## tetragonal Mn3Rh4Si (I4/mmm, #139)
r2SCAN meta-GGA results
Bader partial charge averaged over Mn sites: 0.84 e
Bader partial charge averaged over Rh sites: -0.78 e
Bader partial charge averaged over Si sites: 0.60 e

## rhombohedral Na4NpTa3N8 (R-3m, #166)
r2SCAN meta-GGA results
Bader partial charge averaged over Na sites: 0.85 e
Bader partial charge averaged over Np sites: 2.21 e
Bader partial charge averaged over Ta sites: 2.57 e
Bader partial charge averaged over N sites: -1.66 e